non-crystalline InGaZnO$_{4}$, O atom (bonded to 3 In and 1 Ga; 2.65 Å from the defect) at interstitial H (charge -1; as H on metal; nearest metals Ga at 1.6 Å, In at 2.5 Å, In at 2.8 Å, In at 3.1 Å and Ga at 3.2 Å); HSE06 on r2SCAN geometries (remark: such values missed their lab check; a learned potential made the glass; usually not the lowest form at this charge); NQCC C_Q for ¹⁷O: 2.19 MHz